Calculated properties

Formula & Symmetry & Case & Method & Remark & Result \\
\hline
In4Se3 & #58 & P atom occupying a Se lattice site, 4g (0.35, 0.1, 0) & r²SCAN+rVV10 with HSE06 band edges & - & (0/-1) thermodynamic transition level above the valence band edge 0.01 eV; (0/-1) thermodynamic transition level below the conduction band edge 0.59 eV \\
(010) GaAlS3 surface & #9 & GaAlS3-terminated, with GaAlS3 beneath, from the bulk band edges & HSE06 & - & VBM depth below vacuum 6.85 eV \\
CsSbSe2 & P21/c & (010) surface, ending in half a plane of Se over Sb, Se, Cs, Cs, Se, Sb, 2 Se and Sb, from the bulk band edges & r²SCAN+rVV10 & - & electron affinity (EA) 4.13 eV \\
Nb3SeBr7 & #156 & - & r²SCAN+rVV10 & - & computed monolayer energy gap 0.96 eV \\
(100) NbNiAs surface & #62 & Nb-terminated, with Ni beneath & r²SCAN & - & work function φ 3.97 eV \\
Si2N2O & Cmc21 & B on Si's site next to N on O's site & HSE06 & - & pairing energy for p-type limit, E_F = E_v (energy released on pairing) 1.85 eV; pairing energy for E_F = E_v + E_g/2 (energy released on pairing) -0.84 eV; pairing energy for n-type limit, E_F = E_c (energy released on pairing) -1.28 eV; pairing energy for neutral pair from neutral constituents (energy released on pairing) 1.11 eV \\
(311) pyrochlore Y2Ru2O7 surface & - & terminated by Y (out of Y3Ru), with 1.5 O (out of 2 O), O, 2 O and YRu3O2 beneath and, on the other side, O-terminated, with 0.5 O (out of 2 O), Y2Ru (out of Y3Ru) and 2 O beneath & r²SCAN & - & average surface energy 1.95 J/m^2; tensile surface stress averaged over both faces and all in-plane directions -0.2 N/m \\
m-HfO2 & - & C atom occupying an O lattice site paired with a Zr atom occupying a Hf lattice site & HSE06 & - & (+4/+3) thermodynamic transition level above the valence band edge 2.61 eV; (+4/+3) thermodynamic transition level below the conduction band edge 3.08 eV; (+3/+1) thermodynamic transition level above the valence band edge 2.84 eV; (+3/+1) thermodynamic transition level below the conduction band edge 2.85 eV; (+1/-2) thermodynamic transition level above the valence band edge 2.97 eV; (+1/-2) thermodynamic transition level below the conduction band edge 2.72 eV \\
Rb2WO4 & #12 & interstitial O & r²SCAN with HSE06 band edges & - & zero-phonon energy for hole capture at a centre of charge -1 3.32 eV; relaxation energy E_rel (hole capture, initial charge -1) 2.31 eV; mean energy of the phonons coupled to hole capture by a centre of charge -1 24 meV; Huang–Rhys factor (lower bound) for hole capture in the -1 charge state 94.3; classical activation barrier to radiationless hole capture at a centre of charge -1 0.11 eV; PL peak position for radiative hole capture by the -1 charge state 1.01 eV \\
Heusler Ru2TiSn & #225 & Sb atom occupying a Sn lattice site & DD-RSH-CAM & further charges may be stable & (+1/0) thermodynamic transition level above the valence band edge 0.42 eV; (+1/0) thermodynamic transition level below the conduction band edge 0.00 eV \\
corundum (Al2O3) & - & Ge atom occupying an Al lattice site paired with a Si atom occupying an Al lattice site & HSE06 & - & metastable (+2/+1) thermodynamic transition level above the valence band edge 5.40 eV; metastable (+2/+1) thermodynamic transition level below the conduction band edge 2.71 eV; metastable (+1/0) thermodynamic transition level above the valence band edge 4.82 eV; metastable (+1/0) thermodynamic transition level below the conduction band edge 3.29 eV; metastable (0/-1) thermodynamic transition level above the valence band edge 7.18 eV; metastable (0/-1) thermodynamic transition level below the conduction band edge 0.93 eV \\
(10-11) CoRu7 surface & #187 & terminated by 2 Ru, with 2 Ru and CoRu beneath & r²SCAN & - & work function φ 4.56 eV \\
La2ZnTiO6 & #14 & Li atom occupying a Zn lattice site, in the growth regime where the defect forms most readily & r²SCAN with HSE06 band edges & - & formation energy (E_F = E_g/2) -0.67 eV \\
Mg2ZnO3 & #36 & Li atom occupying a Zn lattice site & r²SCAN with HSE06 band edges & further charges may be stable & number of unpaired electrons (q = 0) 1; number of unpaired electrons (q = -1) 0.00 \\
c-Si & - & N on a lattice site paired with the vacancy & HSE06 & another spin is within 0.1 eV & total magnetisation (charge state -1) 0 μ_B \\
Au3Sn2Sb2 & C2/m & (20-1) surface, ending in half a plane of Au over AuSb & r²SCAN+rVV10 & - & outward relaxation of surface Au atoms relative to the slab center -0.93 Å \\